First-principles data

[r2SCAN+rVV10] VCr3GaTe8 [R3m]: volume = 26.7 Å³/atom